Within r2SCAN, orthorhombic SnCd2Se2S2 [Fmm2, #42] is found to have a static εr of 9.
Within PBEsol, monoclinic CdSbS2Br [C2/m, #12] is found to have a static εr of 42.
Within PBEsol, rhombohedral SnIn2ZnO6 [R3, #146] (remark: doubtful) is found to have a static εr of 14.
Within PBEsol, tetragonal GaCuMg2Se4 [I-42m, #121] (+1.6% strain applied along the [110] axis) (remark: doubtful) is found to have a static εr of 10.
Ba2BiNbO6 [R-3] was studied in PBEsol, where its static εr equals 183.
Within PBEsol, orthorhombic ordered Ba0.25Ca0.75S [Cmmm, #65] (applied [001]–[100] shear of +1.5%) is found to have a static εr of 14.
monoclinic SnZnLi2Se2Te2 [C2, #5] was studied in r2SCAN (remark: doubtful), where its static εr equals 9.
Within PBEsol, hexagonal GaInZn4O7 [P63/mmc, #194] (+3% strain applied along the [1-100] axis) (remark: doubtful) is found to have a static εr of 11.